Calculated properties

| Crystal | Symmetry | System | Functional | Remark | Result |
|---|---|---|---|---|---|
| the Zr adatom on Al/Zr-terminated CrB-type ZrAl(001) | - | ideal cut | PBEsol | the same calculation in r2SCAN missed its lab check on pure metals' adatoms; its lowest form is Zr on Al's site plus Al adatom; a lower path may exist; this ideal face wouldn't be stable in equilibrium | migration barrier (across [100]) 2.13 eV; migration barrier counted from the lowest metastable state on its path (across [100]) 1.67 eV; saddle-point energy relative to the unreconstructed defect (across [100]) 1.06 eV |
| gas-phase reaction ZnMe2 → ZnMe + Me | - | - | ωB97M(2)//PBE0-D3(BJ) | the same calculation in ωB97M-V missed its lab check | bond dissociation enthalpy at 298 K 316.0 kJ/mol |
| the reaction CHNH2* → CHNH* + H* on N-terminated ε-TaN(10-11) | - | - | optB88-vdW//rev-vdW-DF2 | the same calculation in rev-vdW-DF2 missed its lab check | activation barrier from the adsorbed reactant 0.79 eV |
| Mo(110)-(2×1) with 0.5 ML of O in threefold hollow sites | - | Cl atom (in Cl3MoO; bonded to Mo) of reacted MoOCl4 (split into Cl3MoO (on Mo and O) and Cl (on Mo)), at a coverage of 0.89/nm² | r²SCAN on r²SCAN+rVV10 geometries | other products may be lower | Bader charge of Cl (ground state) -0.50 e; Bader charge of Cl (with the core hole, counting its charge) 0.04 e; adsorbate's gain of Bader electrons with the core hole (which overstates the charge transfer) 0.77 |
| cubic scandium oxide | - | (V(Sc) + N(O)) complex, charge +2, C1 symmetry, local vibrational mode: the 2nd highest of 3, an asymmetric O-N-O stretch | r2SCAN | - | share of the mode's kinetic energy (on the defect's N) 0.63; share of the mode's kinetic energy (on an O 1.27 Å from the defect's N) 0.27; share of the mode's kinetic energy (on an O 1.26 Å from the defect's N) 0.09; angle of the motion from a ⟨110⟩ direction (for the defect's N) 9 degrees |
| fcc Cu(111) / 4 atomic planes of hcp Ti(0001) / hcp Ru(0001) junction | - | bottom/middle/top, surface cell ratio 19:13:16, ε_max = 2.4%, in-plane rotation of close-packed rows between adjacent crystals 10° (lower interface), 14° (upper interface) | r2SCAN | this method missed its lab check; an idealized interface | work of adhesion (between the lower Cu and the Ti) 3.33 J/m²; work of adhesion (between the Ti and the upper Ru) 5.04 J/m² |
| amorphous In-Ga-Zn oxide (In:Ga:Zn = 2:3:1) | - | O atom (bonded to 2 In, 1 Ga and 1 Zn; 3.47 Å from the defect) at interstitial H (charge +1; as a hydroxyl; nearest metals In at 2.7 Å, In at 2.8 Å, In at 2.9 Å, In at 2.9 Å and In at 3.0 Å) | HSE06 on r²SCAN geometries | such values missed their lab check; a learned potential made the glass | quadrupole coupling C_Q of ¹⁷O -1.49 MHz |
| Cu/Pd(100) (single adatom) | - | - | r²SCAN+rVV10 | this method missed its lab check on barriers; the slab's magnetism may be an artefact | hopping diffusion barrier in the easiest direction 0.745 eV; barrier for exchange with a surface atom 0.861 eV |
| α-quartz silica | No. 154 | point defect Sn(Si) | r2SCAN | - | Bader charge of the Sn atom (defect charge 0) 2.59 e; Bader charge of the Sn atom (defect charge -1) 1.99 e; Bader charge of the Sn atom (defect charge -2) 1.46 e |
| the gas-phase dissociation SnF⁺ → Sn + F⁺ | - | - | ωB97M-V//ωB97X-D3(BJ) | not checked against measurements; an atom's spin-orbit lowering may be too small | dissociation energy at 0 K 15.13 eV |
| pair of neutral C and Te atoms in vacuum | - | lowest state found, classical two-body scattering using the repulsive portion of V(R), COM collision energy | scalar-relativistic MP2 | not checked against measurements | momentum-transfer cross section (at 100 eV) 2.97 Å²; momentum-transfer cross section (at 300 eV) 1.67 Å²; momentum-transfer cross section (at 1000 eV) 0.791 Å²; momentum-transfer cross section (at 3000 eV) 0.341 Å² |
| rock salt magnesium oxide | - | point defect C(O), most favourable atomic arrangement for each defect charge | r2SCAN | the supercell may bias an open shell's anisotropy; not checked against measurements | slope of the formation energy with tensile biaxial strain in the (001) plane (charge 0) -98 meV/%; slope of the formation energy with tensile strain under uniaxial stress along [110] (charge 0, minimum over orientations) -72 meV/%; slope of the formation energy with tensile strain under uniaxial stress along [110] (charge 0, maximum over orientations) -21 meV/% |